Computed values

hexagonal TiSiC2 (space group P63mc) by GGA-PBE (remark: doubtful: it includes the strain energy of another functional's geometry) => ΔHf -0.11 eV atom⁻¹
monoclinic In2Ga2P3Bi (space group Cm) by r²SCAN (remark: doubtful: it includes the strain energy of another functional's geometry) => ΔHf -0.25 eV atom⁻¹
tetragonal SnCuPF (space group P4/mmm) by revPBE (remark: doubtful: it includes the strain energy of another functional's geometry) => ΔHf -0.61 eV atom⁻¹
monoclinic W2NbMoGe2Si6 (space group Pm) by PET-MAD-S 1.6 (machine-learned potential) => ΔHf -0.28 eV atom⁻¹
rhombohedral CaCdC2O6 (space group R-3) by MACE-MPA-0 (machine-learned potential) => ΔHf -1.99 eV atom⁻¹
orthorhombic Ni6CuIn2Au3 (space group Pmm2) by GGA-PBE (remark: doubtful: it includes the strain energy of another functional's geometry) => ΔHf 0.07 eV atom⁻¹
hexagonal Mn3Sn (space group P63/mmc) by GGA-PBEsol => ΔHf 0.11 eV atom⁻¹
orthorhombic Sn2Si3Ge5 (space group Imm2) by GGA-PBEsol (remark: doubtful: it includes the strain energy of another functional's geometry) => ΔHf 0.06 eV atom⁻¹